First-principles data

Crystal & System & Theory & Remark & Solution energy (taking up wurtzite BeO and giving off monoclinic HfO2) [eV per Be] & Magnitude of the change on doping in the vacuum-level step [eV] \\
\hline
T-phase (P42/nmc) Hf0.5Zr0.5O2 (101) film with 6 layers of metal ions and vacuum on both sides & 3.6 × 3.6 × 5.2 Å cell for indexing, Hf and Zr alternating by plane, bare, 1 Be replacing Hf and 1 V_O per 45 Å² cell, dopants in the middle layers of the film & r2SCAN+rVV10 & not checked against measurements; the doped film is only metastable; includes a rearrangement of a face & 2.584 & 0.35 \\